Simulation summary

One impact of a neutral 50 eV Ar atom on β-Si₃N₄(0001) slab with 6.0 F atoms and 6.0 NH groups per nm² (0° incidence (along the normal), aimed 0.1 Å from the top Si atom, passing an F 1.1 Å above the top at 0.93 Å and an Si 0.1 Å below the top at 0.10 Å, slab temperature 0 K) was studied in r²SCAN+rVV10 on r²SCAN geometries (remark: not checked against measurements; one trajectory, not a mean), where its lasting energy change (of the relaxed slab and whatever left it, at rest, over the untouched slab and the free projectile) equals 4.18 eV.

Within r2SCAN, an In atom (bonded to 6 O; 2.63 Å from the defect) at interstitial H (charge -1; as a hydroxyl; nearest metals In at 2.6 Å, In at 2.6 Å, In at 2.8 Å, In at 2.9 Å and In at 3.3 Å) in amorphous In-Ga oxide (In:Ga = 2:1) (remark: not checked against measurements; a learned potential made the glass; metals trap two of the electrons, and in HSE06 such forms are almost never as stable as charge +1; without the cell's charged background, about 0.2 eV higher per unit of positive charge; with the core hole its sign may differ) is found to have an initial-state In 1s binding-energy shift (relative to its element's mean in the defect-free film) of 0.17 eV and an initial-state In 1s binding-energy shift (relative to the same atom without the defect) of 0.20 eV.

Within ωB97X-D3(BJ), the transition state of the gas-phase protolysis Cu(acac)2 + HN(CH3)2 → Cu(N(CH3)2)(acac) + Hacac (doublet path; Hacac: acetylacetone (enol), acac: acetylacetonate) is found to have a H-O distance (forming bond) of 0.99 Å and a H-O Mayer bond order (forming bond) of 0.89.

Within LAK on r²SCAN geometries, an O atom (bonded to 2 In and 2 Zn; 3.99 Å from the defect) at an O vacancy holding one H (charge -1; as H on metal; the missing O was bonded to 2 Ga and 2 Zn; nearest metals Ga at 1.6 Å, Zn at 1.7 Å, Zn at 2.0 Å, Ga at 2.5 Å and Zn at 3.4 Å) in a-InGaZnO₄ obtained at a quenching rate of 3 K ps⁻¹ (remark: such values missed their lab check; a learned potential made the glass; it may ionize in a larger cell; metals trap two of the electrons, and in HSE06 such forms are almost never as stable as charge +1) is found to have a quadrupole coupling C_Q of ¹⁷O of -1.61 MHz.

N on O's site near the interface of SiO2 on Si3N4 (0.3 Å into the amorphous Si3N4 from interface 2, at a site bonded to 2 Si) was studied in HSE06 (remark: one site in one model; this method missed its lab check), where its transition level above valence band of amorphous Si3N4 (0/-1) equals 1.47 eV, its transition level below conduction band of amorphous Si3N4 (0/-1) equals 2.97 eV, its transition level above valence band of amorphous SiO2 (0/-1) equals 3.80 eV and its transition level below conduction band of amorphous SiO2 (0/-1) equals 3.67 eV.

Within HSE06 ΔSCF on r²SCAN geometries, an In atom (neighbours O at 2.14, 2.20, 2.20, 2.34 and 2.41 Å; H at 1.79 Å; nearest metal In at 3.18 Å; 1.79 Å from the defect) at an O vacancy holding two H (charge 0; as two H on metals; the missing O was bonded to 3 In; nearest metals In at 2.2 Å, In at 2.3 Å, In at 2.4 Å, In at 3.2 Å and In at 3.2 Å) in In₂O₃ with an amorphous structure (remark: not checked against measurements; a learned potential made the glass) is found to have a core-level In 3d binding-energy shift (relative to its element's mean in the defect-free film) of 0.05 eV.

The Be(Ga)-Sc(Ga) complex in wurtzite GaN (total spin moment of 1 μB in the 0 charge state and 0 μB in the -1 charge state) was studied in HSE06 + one-dimensional multiphonon theory (remark: from an extrapolated curve; near or past the s-wave limit, so it only shows fast capture; such values missed their lab check badly, and real capture can be far faster), where its direct multiphonon capture cross-section at 300 K (hole capture at charge -1) equals 4.4e-14 cm², its direct multiphonon capture cross-section at 150 K (hole capture at charge -1) equals 2.7e-14 cm², its direct multiphonon capture cross-section at 450 K (hole capture at charge -1) equals 5.6e-14 cm², its direct multiphonon capture coefficient at 300 K (hole capture at charge -1) equals 4.4e-07 cm³/s and its activation energy of the capture cross-section near 300 K (hole capture at charge -1) equals 0.02 eV.

Li on Zn's site next to Na on Zn's site in wurtzite ZnO [P63mc] (in its lowest form at each charge) was studied in HSEsol (remark: the pair may not be bound; its two charges lie on unlike sites or axes; not checked against measurements), where its transition level above valence band (-1/-2) equals 0.98 eV, its pressure coefficient of the transition level's height above the valence band (-1/-2) equals -6 meV/GPa and its pressure coefficient of the transition level's depth below the conduction band (-1/-2) equals 21 meV/GPa.

Within HSE06, the Be(Al)-Li(Al) complex in wurtzite AlN [P6₃mc] (charge -1, spin 1, about C1 symmetry, nucleus: N with 3 Al at 1.89 to 1.90 Å and 1 Li at 2.30 Å, 3.44 Å from the atom with the most spin) is found to have a net p spin on the atom (in its PAW sphere) of 0.480 electrons.

Within HSE06, N on Si's site with added H near the interface of SiO2 on Si0.75Ge0.25(001) strained to Si (depth in Si₀.₇₅Ge₀.₂₅ = 3.8 Å, relative to interface 1) (remark: one site in one model; shallow levels aren't counted; the passivant doesn't stay bonded at the defect) is found to have a stable charge across the gap of Si0.75Ge0.25 of 0.00 e.

Within HSE06 at r²SCAN's lattice, the Hf(Al)-N(O) complex in rhombohedral LaAlO₃ (charge state 0, C1 symmetry) (remark: the structure changed as it relaxed) is found to have a bond length N-Al (at the defect) of 1.861 Å.

Within DD-PBE0, H interstitial in 1:1:1 (In:Sn:Zn) amorphous In-Sn-Zn oxide (EF = E_CBM, μ = ½E(H₂)) (remark: a learned potential made the glass; not checked against measurements) is found to have a standard deviation over samples of the formation energy at the most stable site (charge +1) of 0.15 eV and a standard deviation over samples of the formation energy at the most stable site (charge -1, counting only the hydride at -1) of 0.25 eV.

Within PBE0-D3(BJ)/SMD//B3LYP-D4, Sn–O bond cleavage in SnF₃-OSn(OH)₃ (a cluster model of SnO₂) by HF together with H₃O⁺ in aqueous solution (reactants plus 3 explicit H2O, preformed etchant complex conc. 1 M, incoming group attaches to the metal first) (remark: this method missed its lab check; the metal has fewer neighbors than in many solids, so may react far more easily than its film; the metal may hold too few waters; ωB97M-V's barriers on metals are below measured ones; forms with a further bridge, which can be much lower, were left out) is found to have a Gibbs energy barrier at 25 °C (largest rise from the reactants or any minimum reached first) of 68.7 kJ/mol and a log10 of the Eyring rate per bond in s⁻¹ (25 °C, 1 mol/L of preassociated etchant) of 0.8.

Within r²SCAN on r²SCAN+rVV10 geometries, a slab model of the orthorhombic Pca21 Hf₀.₅Zr₀.₅O₂ (111) surface (free-standing, 6 cation layers) (c-axis polar, Hf and Zr planes alternating, (1×2) cell, 2 OH⁻ adsorbed at the positive polar face and 2 H⁺ at the negative polar face, 2 Y substituted for Hf and 1 O vacancy in each 91 Å² cell, dopants in the first cation layer of the negative polar face) (remark: the same calculation in r2SCAN+rVV10 missed its lab check; includes a lasting rearrangement of the host) is found to have a segregation energy from the film's middle (negative if favorable) of -1.360 eV per Y.

Within r2SCAN, an O atom (bonded to 4 In; 3.94 Å from the defect) at an O vacancy holding one H (charge -1; as H on metal; the missing O was bonded to 2 In and 2 Zn; nearest metals Zn at 1.8 Å, In at 1.9 Å, In at 1.9 Å, Zn at 2.5 Å and Zn at 3.1 Å) in a-In–Ga–Zn–O with cation ratio In:Ga:Zn = 5:1:6 (remark: such values missed their lab check; a learned potential made the glass; the structure isn't a minimum in HSE06; metals trap two of the electrons, and in HSE06 such forms are almost never as stable as charge +1; the sign means little, as η is near 1) is found to have a quadrupole coupling C_Q of ¹⁷O of -1.26 MHz and a field-gradient asymmetry η of 0.98.

Within r²SCAN + T-matrix and Boltzmann transport, interstitial Al in BN [F-43m] (charge +1, no free-carrier scattering, 1e20 defects/cm³, 300 K, relaxation-time approximation) (remark: this method missed its lab check on dopants that give free carriers; the defect's scattering is probably a little low) is found to have a phonon frequency (below which 50% of the heat is carried) of 8.5 THz and a phonon mean free path (below which 50% of the heat is carried) of 76 nm.